DFT results

[PBEsol ΔSCF on r²SCAN+rVV10 geometries] bare monoclinic HfO2(-111), surface Hf atom (bonded to 6 O, and to Cl of the adsorbate; 1.3 Å below the adsorbate-free surface's top heavy atom) beside reacted HCl (split into Cl (on Hf) and H (on O)), coverage 0.76 per nm² (remark: its lab check passed, but had no case like this; its calibration, in a metal, may not carry over; other products may be lower; less sure for a transition metal in a compound): core-level Hf 4f7/2 binding energy (from the vacuum level of the adsorbate-free surface, calibrated to one measured line) = 21.34 eV